Simulation summary

Compound & Symmetry & Case & Theory & Remark & Result \\
\hline
Y3ScSi6Ge6 & Cm & - & PBEsol & - & volume per atom 19 Å³ per atom \\
Zr$_4$Al (1 1 0) & I4/m, No. 87 & 14.9 Å film & HSE06 & - & density of electronic states g(E) within roughly 0.2 eV on either side of the Fermi level 0.999 states/eV per atom \\
Ta$_3$V$_4$Sn & P4/mmm, No. 123 & neutral tin-on-vanadium antisite (Sn$_\text{V}$), 32-atom cell, from the pure elements & HSE06 & doubtful: it includes the strain energy of another functional's geometry & formation enthalpy 0.7 eV \\
Mn$_6$Co$_5$Ni (0 0 1) & Immm, No. 71 & 18.0 Å film & r²SCAN+rVV10 & - & magnetic moment 2.3 μ_B/atom \\
B$_4$As$_3$P & P$\bar{4}$3m, No. 215 & - & PBEsol & - & electron effective mass m* 0.30 mₑ \\
ordered Hf$_{0.25}$Zr$_{0.75}$Se$_2$ & P1, No. 1 & - & r²SCAN & - & density 6.462 g/cm3; average nearest-neighbor distance 2.652 angstrom; a-axis length 6.406 angstrom; lattice constant b 6.476 angstrom; c-axis length 6.715 angstrom; average distance from Zr to its 7 nearest neighbors 2.764 angstrom \\
SrRuPF (1 0 0) & P4/nmm, No. 129 & 14.0 Å film & PBEsol & - & work function 3.6 eV \\
InGeTe$_3$ & R$\bar{3}$, No. 148 & atomically thin sheet, 1 layer & HSE06+D3 & - & average nearest-neighbor distance 2.626 angstrom; thickness t measured between outermost atomic centres 3.794 angstrom; a-axis length 7.122 angstrom \\